## PdF2 in Pa-3, In substituting for Pd, 1 in 8
DFT (PBEsol) results
density of states within about 0.4 eV of the Fermi level: 0.748 states/eV per atom

## La3CdO4 in Pm-3m, P substituting for O (next to 6 La), 12.5% P
DFT (r2SCAN) results
density of states within about 0.4 eV of the Fermi level: 0.351 states/eV per atom

## NbO8Ti2W in Cmm2, neutral oxygen vacancy (V(O)) (site 1 of 4), supercell size: 24 atoms
hybrid DFT (HSE06) results
density of states within about 0.4 eV of the Fermi level: 0.089 states/eV per atom

## titanium(III) nitride, Si-for-Ti substitution, 1 in 27
HSE12s results
density of states within about 0.4 eV of the Fermi level: 0.308 states/eV per atom

## tetragonal uranium(IV) oxysulfide in #129, Br-for-S substitution, 1 in 8
AM05+U results
remark: doubtful
density of states within about 0.4 eV of the Fermi level: 0.155 states/eV per atom
spin polarisation near the Fermi level: 66.68 %

## tetrataenite (NiFe), In-for-Fe substitution, 1 in 16
DFT (PBEsol) results
density of states within about 0.4 eV of the Fermi level: 0.796 states/eV per atom
spin polarisation near the Fermi level: -32.01 %
net spin moment of the cell: 48.03 μB
largest spin moment on one atom: 2.651 μB

## tetragonal GdV$_{2}$O$_{4}$ in #141, La-for-Gd substitution, 1 in 4
DFT (r2SCAN) results
remark: not the ground state
density of states within about 0.4 eV of the Fermi level: 0.291 states/eV per atom
spin polarisation near the Fermi level: 99.40 %
net spin moment of the cell: 41 μB
largest spin moment on one atom: 6.774 μB

## tetragonal SrFe$_{2}$P$_{4}$ in #139, neutral antisite P on the Fe sublattice, 28-atom cell
DFT (r2SCAN) results
density of states within about 0.4 eV of the Fermi level: 0.464 states/eV per atom

## orthorhombic Sr$_{4}$Ti$_{4}$O$_{11}$ in #25, N-for-O substitution (site 1 of 5), 1 in 22
DFT (PBEsol) results
density of states within about 0.4 eV of the Fermi level: 0.263 states/eV per atom
spin polarisation near the Fermi level: 13.02 %
net spin moment of the cell: 2.296 μB
largest spin moment on one atom: 0.142 μB

## RuCu5 in C2/m, neutral Cu vacancy (next to 12 Cu), 30-atom cell
r2SCAN+D3(BJ) results
density of states within about 0.4 eV of the Fermi level: 0.504 states/eV per atom

## tetragonal YFeIrSi$_{2}$ in #119, Mn-for-Fe substitution, 1 in 5
DFT (LDA) results
density of states within about 0.4 eV of the Fermi level: 0.556 states/eV per atom
spin polarisation near the Fermi level: -8.67 %
net spin moment of the cell: 2.01 μB
largest spin moment on one atom: 2.209 μB

## BaAu2Sn in P63/mmc, In substituting for Sn, 1 in 8
r2SCAN+SOC results
density of states within about 0.4 eV of the Fermi level: 0.466 states/eV per atom